tetragonal hafnium dioxide ((001) plane strained biaxially by +2%, remaining dimensions unchanged) was studied in DFT (PBE), where its mean nearest-neighbour distance equals 2.081 Å, its shortest bond length from O to its first coordination sphere equals 2.081 Å and its maximum distance from O to its first-shell neighbors equals 2.081 Å.
Within DFT (PBE), trigonal ordered W₀.₅Mo₀.₅Al₅ (No. 149) (-1.5% [112̄0] uniaxial strain, lateral dimensions fixed) is found to have a mean nearest-neighbour distance of 2.747 Å, a shortest bond length from Mo to its first coordination sphere of 2.742 Å and a maximum distance from Mo to its first-shell neighbors of 2.842 Å.